Computed values

Zr$_6$AlSi (No. 187) by optB88-vdW (remark: doubtful: it includes the strain energy of another functional's geometry) -> E$_{form}$ -0.32 eV/atom